Computed values

Within PBEsol, the tungsten oxide WO2 in No. 225 (+1% biaxial strain in the (001) plane) (remark: without LO-TO splitting) is found to have a highest zone-center phonon frequency of 579 cm-1. Within LDA, the cesium tin mercury bromide Cs2SnHgBr6 in No. 148 (remark: doubtful; without LO-TO splitting) is found to have a highest zone-center phonon frequency of 161 cm-1. Within LDA, α-FeSi2 (-0.8% biaxial strain in the (001) plane) (remark: without LO-TO splitting) is found to have a highest zone-center phonon frequency of 560 cm-1. Al2CN2O2 in No. 194 was studied in r2SCAN (remark: without LO-TO splitting), where its highest zone-center phonon frequency equals 2335 cm-1.